Relaxed structures from a DFT study of the gas-phase oxidative addition Ir(hfac)(CO) + Si2H6 → Ir(SiH3)2(hfac)(CO); hfac: hexafluoroacetylacetonate

They can include metastable forms and fragments. Learned potentials proposed many of the starting structures.

A free molecule (6 C, 6 F, 7 H, 1 Ir, 3 O and 2 Si atoms, singlet), relaxed in ωB97X-D3(BJ):
25
pbc="F F F"
Ir -0.149 0.384 -1.254
C -0.836 0.321 -2.955
O -1.25 0.299 -4.021
O 0.676 0.511 0.625
C 0.447 -0.203 1.642
C -0.439 -1.273 1.772
H -0.513 -1.781 2.73
C -1.234 -1.709 0.704
O -1.281 -1.249 -0.466
C -2.195 -2.901 0.923
F -1.878 -3.9 0.089
F -2.146 -3.374 2.178
F -3.455 -2.521 0.67
C 1.294 0.229 2.86
F 1.017 1.5 3.179
F 1.057 -0.533 3.939
F 2.597 0.14 2.565
Si -0.173 2.701 -1.462
H -1.617 3.074 -1.483
H 0.468 3.313 -0.272
H 0.444 3.281 -2.687
Si 1.925 0.89 -2.178
H 2.727 -0.325 -1.854
H 2.62 2.067 -1.591
H 1.894 1.06 -3.654
